1. amorphous form of InGaZnO₄, O atom (bonded to 1 In, 1 Ga and 2 Zn; 3.17 Å from the defect) at an O vacancy (charge +2; the missing O was bonded to 2 In, 1 Ga and 1 Zn; nearest metals Zn at 2.5 Å, In at 2.5 Å, Ga at 2.7 Å, In at 2.8 Å and Zn at 3.1 Å): LAK on r2SCAN geometries (remark: such values missed their lab check; a learned potential made the glass) ¹⁷O quadrupole coupling constant (C_Q) 3.23 MHz
2. amorphous In-Ga-Zn-O (In:Ga:Zn = 1:1:4), O atom (bonded to 3 Ga at 1.87 to 1.92 Å), quenched, defect-free, sample ID 3: DFT-r2SCAN (remark: such values missed their lab check; a learned potential made the glass) ¹⁷O quadrupole coupling constant (C_Q) 5.37 MHz, ηQ 0.12
3. amorphous In-Ga oxide (In:Ga = 1:1), O atom (bonded to 1 In and 2 Ga at 1.87 to 2.14 Å), defect-free, quenched sample 3: LAK on r2SCAN geometries (remark: such values missed their lab check; a learned potential made the glass) ¹⁷O quadrupole coupling constant (C_Q) 5.97 MHz
4. amorphous In-Ga-Zn oxide (In:Ga:Zn = 10:1:1), O atom (bonded to 3 In and 1 Zn; 3.43 Å from the defect) at interstitial H (charge +1; as a hydroxyl; nearest metals In at 2.5 Å, In at 2.7 Å, Ga at 2.7 Å, In at 2.8 Å and In at 2.9 Å): HSE06 on r2SCAN geometries (remark: such values missed their lab check; a learned potential made the glass; includes a lasting rearrangement of the glass) ¹⁷O quadrupole coupling constant (C_Q) 1.43 MHz
5. amorphous In-Ga-Zn-O (In:Ga:Zn = 3:1:2), O atom (bonded to 2 In and 1 Zn; 2.93 Å from the defect) at interstitial H (charge -1; as H on metal; nearest metals Zn at 1.7 Å, In at 1.9 Å, In at 2.8 Å, Zn at 3.0 Å and Zn at 3.2 Å): HSE06 on r2SCAN geometries (remark: such values missed their lab check; a learned potential made the glass; usually not the lowest form at this charge; includes a lasting rearrangement of the glass) ¹⁷O quadrupole coupling constant (C_Q) 4.39 MHz
6. amorphous In-Ga-Zn-O (In:Ga:Zn = 2:2:1), O atom (bonded to 1 In and 2 Ga; 2.82 Å from the defect) at interstitial H (charge -1; as H on metal; nearest metals Ga at 1.6 Å, Ga at 2.4 Å, Zn at 2.5 Å, Zn at 3.0 Å and In at 3.5 Å): DFT-r2SCAN (remark: such values missed their lab check; a learned potential made the glass; usually not the lowest form at this charge; includes a lasting rearrangement of the glass) ¹⁷O quadrupole coupling constant (C_Q) 5.66 MHz, ηQ 0.26
7. amorphous In-Ga-Zn-O (In:Ga:Zn = 2:1:3), O atom (neighbours In at 2.00 Å (which has 6 O), In at 2.09 Å (5 O), In at 2.10 Å (6 O); 3.38 Å from the defect) at an O vacancy holding one H (charge +1; as H on metal; the missing O was bonded to 2 In and 2 Zn; nearest metals In at 1.9 Å, Zn at 1.9 Å, In at 2.4 Å, Zn at 2.4 Å and Zn at 3.7 Å): LAK on r2SCAN geometries (remark: such values missed their lab check; a learned potential made the glass) ¹⁷O quadrupole coupling constant (C_Q) 4.54 MHz, ηQ 0.36
8. amorphous In-Ga-Zn-O (In:Ga:Zn = 1:3:6), O atom (bonded to 2 Ga and 1 Zn at 1.85 to 1.99 Å), quenched, defect-free, sample ID 3: HSE06 on r2SCAN geometries (remark: such values missed their lab check; a learned potential made the glass) ¹⁷O quadrupole coupling constant (C_Q) 5.54 MHz
9. amorphous In-Ga-Zn-O (In:Ga:Zn = 2:1:1), O atom (bonded to 1 In, 2 Ga and 1 Zn; 3.44 Å from the defect) at an O vacancy holding one H (charge -1; as H on metal; the missing O was bonded to 1 Ga and 2 Zn; nearest metals Zn at 1.6 Å, Ga at 1.6 Å, Zn at 2.2 Å, Zn at 2.6 Å and In at 3.3 Å): LAK on r2SCAN geometries (remark: such values missed their lab check; a learned potential made the glass; the structure isn't a minimum in HSE06; it may ionize in a larger cell; metals trap two of the electrons, and in HSE06 such forms are almost never as stable as charge +1; the sign means little, as η is near 1) ¹⁷O quadrupole coupling constant (C_Q) 3.66 MHz
10. amorphous In-Ga-Zn oxide (In:Ga:Zn = 1:2:1), O atom (bonded to 1 In, 1 Ga and 1 Zn; 2.52 Å from the defect) at an O vacancy holding one H (charge +1; as H on metal; the missing O was bonded to 1 In and 2 Ga; nearest metals Ga at 1.9 Å, In at 2.0 Å, Ga at 2.9 Å, In at 3.1 Å and Zn at 3.3 Å): HSE06 on r2SCAN geometries (remark: such values missed their lab check; a learned potential made the glass; includes a lasting rearrangement of the glass) ¹⁷O quadrupole coupling constant (C_Q) 6.09 MHz
11. amorphous Ga2O3, O atom (bonded to 4 Ga at 1.87 to 2.32 Å), defect-free, quenched sample 1: r2SCAN with semicore states (remark: such values missed their lab check; a learned potential made the glass; the sign means little, as η is near 1) ¹⁷O quadrupole coupling constant (C_Q) -2.24 MHz
12. amorphous In-Ga-Zn-O (In:Ga:Zn = 5:1:6), O atom (neighbours In at 2.09 Å (which has 4 O), In at 2.15 Å (5 O), In at 2.21 Å (5 O), In at 2.44 Å (6 O); 1.77 Å from the defect) at an O vacancy (charge +2; the missing O was bonded to 4 In; nearest metals In at 1.7 Å, In at 2.1 Å, In at 2.3 Å, In at 2.5 Å and Zn at 3.2 Å): LAK on r2SCAN geometries (remark: such values missed their lab check; a learned potential made the glass; includes a lasting rearrangement of the glass) ¹⁷O quadrupole coupling constant (C_Q) -2.94 MHz, ηQ 0.77